Crystal; Space group; Method; Result
BiCoSnO5; C2/c, no. 15; r2SCAN+U; splitting between the top valence band and the next same-spin band 0.00 eV
Tl2ReBr6; Fm-3m, no. 225; r2SCAN+rVV10; splitting between the top valence band and the next same-spin band 0.04 eV
Rb2LiMnBr5; Cmc21, no. 36; r2SCAN+U+rVV10; splitting between the top valence band and the next same-spin band 0.00 eV
Na3FeSiO4(BO3); P21/m, no. 11; r2SCAN+U; splitting between the top valence band and the next same-spin band 0.01 eV
Sr2CeNpAs4; P2/m; r2SCAN+rVV10; splitting between the top valence band and the next same-spin band 0.15 eV
Sr2CoTeO6; P-1; r2SCAN+U; splitting between the top valence band and the next same-spin band 0.04 eV
CsLiFeS2; Cmme, no. 67; DFT (r2SCAN); splitting between the top valence band and the next same-spin band 0.01 eV
MnNbVO6; P21/m, no. 11; r2SCAN+U; splitting between the top valence band and the next same-spin band 0.00 eV
RaY2CoO5; Immm, no. 71; r2SCAN+U; splitting between the top valence band and the next same-spin band 0.14 eV
PbMn(PO4)2; C2/m, no. 12; r2SCAN+U; splitting between the top valence band and the next same-spin band 0.03 eV
Na3LiZnFeO6; C2, no. 5; r2SCAN+U; splitting between the top valence band and the next same-spin band 0.06 eV
Ba5GaIr2O11; Pnma, no. 62; DFT (r2SCAN); splitting between the top valence band and the next same-spin band 0.00 eV
V3TeCl7; P3m1, no. 156; r2SCAN+U+rVV10; splitting between the top valence band and the next same-spin band 0.01 eV
ZnFe2(AsO4)2(OH)2; P21/c, no. 14; r2SCAN+U; splitting between the top valence band and the next same-spin band 0.00 eV
NaLi2IrCl8; P-1, no. 2; r2SCAN+rVV10; splitting between the top valence band and the next same-spin band 0.00 eV
Rb3NaMnCl6; R-3m, no. 166; r2SCAN+U+rVV10; splitting between the top valence band and the next same-spin band 0.04 eV
TlCoVCl6; C2, no. 5; r2SCAN+U+rVV10; splitting between the top valence band and the next same-spin band 0.07 eV
Na2Ba6Ru2V2O17; P63/mmc, no. 194; DFT (r2SCAN); splitting between the top valence band and the next same-spin band 0.00 eV
NH4PdCl3; P-4m2; DFT (r2SCAN); splitting between the top valence band and the next same-spin band 0.01 eV
V4O7F5; P1, no. 1; r2SCAN+U; splitting between the top valence band and the next same-spin band 1.20 eV
UCm2N4; Pbam, no. 55; DFT (r2SCAN); splitting between the top valence band and the next same-spin band 0.00 eV
FeV(P2O7)2; P1; r2SCAN+U; splitting between the top valence band and the next same-spin band 0.08 eV
K2BiF8; C2/m, no. 12; DFT (r2SCAN); "splitting between the top valence band and the next same-spin band 0.22 eV; energy offset to the valence-band maximum of the other spin channel 0.47 eV"
RbCoBr2F; P21/m, no. 11; r2SCAN+U+rVV10; splitting between the top valence band and the next same-spin band 0.01 eV